According to r2SCAN, hexagonal GaN (P63mc) with Hf substituting for 6.25% of the Ga atoms (2.7×10²¹ cm⁻³) (periodic neutral impurities, r2SCAN lattice of the undoped host, spin-orbit coupling neglected) (remark: not checked against measurements) has a mean energy of the lowest Hf d manifold in the conduction band above the VB edge of 4.40 eV, a lowest Hf d level in the CB, bottom relative to E_VBM of 4.17 eV, an upper edge of the lowest Hf d resonance inside the conduction band, referenced to the VBM of 4.73 eV, a filling of the lowest Hf d level in the conduction band of 0.0 % and a PDOS weight on Hf of the lowest Hf-d conduction-band level of 51 %.